DFT (r2SCAN) predicts that HfP2Sn3Zr4 (space group Fmmm) (remark: without LO-TO splitting) has a highest zone-center phonon of 499 cm⁻¹. HSE06+D3(BJ) gives V8TeSe3 (space group I4mm) a formation energy of -0.5 eV per atom. hybrid DFT (HSE06) predicts that Pd3V (space group Pm-3m) ((111) in-plane biaxial strain of +2.4%) (remark: not the ground state) has a magnetic moment of 0.5 μB per atom. hybrid DFT (HSE06) gives GaLaNi2 (space group R-3m) a bulk modulus of 91 GPa.